DFT results

formula & symmetry & theory & remark & formation energy from the elements [eV per atom] \\
\hline
CdHg3SeS2Te & Cm & HSE & - & -0.34 \\
tetragonal CsRbNa2S2 & P4mm, no. 99 & r2SCAN+D3(BJ) & - & -1.36 \\
rhombohedral Na2Ga2SSe3 & R3m, no. 160 & HSE06+D3(BJ) & doubtful: it includes the strain energy of another functional's geometry & -0.11 \\
trigonal MgPd3Co2 & P-3m1, no. 164 & r²SCAN & - & -0.15 \\
tetragonal La2CdCu & P4/mmm, no. 123 & r²SCAN & - & -0.24 \\
triclinic ordered Sn0.625Ge0.375 & P1, no. 1 & r²SCAN & - & 0.15 \\
tetragonal Mn3Si4 & I4/mmm, no. 139 & r²SCAN & - & -0.20 \\
Nb6IrNi & Pm-3 & OFR2 & - & -0.27 \\
MgTiN2 & R-3m & HSE & doubtful: it includes the strain energy of another functional's geometry & -1.50 \\
tetragonal ordered In0.2Al0.8N & I-4, no. 82 & GGA-PBEsol & - & -1.19 \\
tetragonal YZn3Ga4 & P4/mmm, no. 123 & r2SCAN+SOC & - & -0.28 \\
Heusler Co2FeSn & Fm-3m & PET-OMat-S (machine-learned potential) & - & -0.02 \\
Mg3Hg2SSe4 & R3m & GGA-PBEsol & - & -0.83 \\
orthorhombic BaYPt2 & Amm2, no. 38 & SCAN+rVV10 & doubtful: it includes the strain energy of another functional's geometry & -1.01 \\
HfZr2GeO8 & P2/m & MACE-MPA-0 (machine-learned potential) & - & -3.07 \\
trigonal Cd3HgSe2Te2 & P3m1, no. 156 & r²SCAN & - & -0.54 \\